Compound  Symmetry  System  Method  Remark  Result
α-aluminium oxide  -  F-H pair (F$_{O}$–H$_{i}$), charge -1, spin 1/2, about C1 symmetry, nucleus: O with 4 Al at 1.79 to 2.06 Å, 1.88 Å from the atom with the most spin  PBEsol on HSE06 geometries  this charge is never the stable one  ¹⁷O isotropic hyperfine coupling constant -190 MHz; anisotropic part b of the ¹⁷O hyperfine interaction (A∥ = a$_{iso}$ + 2b) -10.7 MHz; ¹⁷O NQCC 1.76 MHz; local spin population from Voronoi analysis 0.091 electrons
monoclinic hafnium dioxide  #14  vacancy-H pair (v$_{O}$–H$_{i}$), charge -2, spin 1/2, on the O site with 4 Hf at a mean 2.20 Å, about C1 symmetry, nucleus: O with 4 Hf at 2.06 to 2.31 Å and 1 H at 2.21 Å, 4.02 Å from the atom with the most spin  r2SCAN on HSE06 geometries  in a test radical the isotropic part was over 25% off the all-electron value  ¹⁷O isotropic hyperfine coupling constant -9.71 MHz; anisotropic part b of the ¹⁷O hyperfine interaction (A∥ = a$_{iso}$ + 2b) -2.94 MHz
alpha-quartz silicon(IV) oxide  -  Al-C pair (AlSi–CSi), charge +1, spin 1, about C1 symmetry, nucleus: O with 1 Si at 1.66 Å, with the most spin  DD-PBE0 on HSE06 geometries  -  ¹⁷O isotropic hyperfine coupling constant -25.0 MHz; anisotropic part b of the ¹⁷O hyperfine interaction (A∥ = a$_{iso}$ + 2b) -68.6 MHz; ¹⁷O NQCC -16.1 MHz; local spin population from Voronoi analysis 0.952 electrons
ordered Hf$_{0.5}$Zr$_{0.5}$O$_{2}$  #7  Cu substitutional on Hf (CuHf), polar orthorhombic phase, Hf and Zr in alternate (001) planes, charge 0, spin 3/2, about C1 symmetry, nucleus: O with 1 Cu at 2.05 Å, 2 Zr at 2.13 to 2.33 Å and 1 Hf at 2.24 Å, 2.05 Å from the atom with the most spin  HSE  a lower, rearranged state exists  ¹⁷O isotropic hyperfine coupling constant -16.2 MHz; anisotropic part b of the ¹⁷O hyperfine interaction (A∥ = a$_{iso}$ + 2b) -8.16 MHz; ¹⁷O NQCC -3.17 MHz; asymmetry parameter η 0.37; local spin population from Voronoi analysis 0.139 electrons; integrated s spin density inside the atomic PAW sphere 0.007 electrons
InGaZnO$_{4}$ (indium gallium zinc oxide)  #10  F interstitial defect (F$_{i}$), Ga and Zn ordered in rows, charge 0, spin 1/2, about Cs symmetry, nucleus: O with 2 Ga at 1.81 to 2.00 Å, with the most spin  DD-PBE0 on HSE06 geometries  -  ¹⁷O isotropic hyperfine coupling constant -32.6 MHz; anisotropic part b of the ¹⁷O hyperfine interaction (A∥ = a$_{iso}$ + 2b) -92.7 MHz; ¹⁷O NQCC -8.59 MHz; local spin population from Voronoi analysis 0.566 electrons
ZnO (zinc monoxide)  -  Ru substitutional on Zn (RuZn), charge +1, spin 5/2, about C3v symmetry, nucleus: O with 3 Zn at 2.02 Å and 1 Ru at 2.05 Å, 2.05 Å from the atom with the most spin, mean of 4 alike  r2SCAN on HSE06 geometries  in a test radical the isotropic part was over 25% off the all-electron value  ¹⁷O isotropic hyperfine coupling constant -20.1 MHz; anisotropic part b of the ¹⁷O hyperfine interaction (A∥ = a$_{iso}$ + 2b) -2.07 MHz